Crystal & Space group & Method & Magnetic moment [μB/atom] \\
\hline
K$_{4}$AgBr$_{6}$ & P4/mnc & r2SCAN+rVV10 & 0.00 \\
Mg$_{2}$Ru$_{2}$Ga & P4/mbm & DFT (r2SCAN) & 0.30 \\
BaCeMnN4 & P21/m & DFT (r2SCAN) & 0.14 \\
La$_{6}$Fe$_{2}$In & Immm & DFT (r2SCAN) & 0.04 \\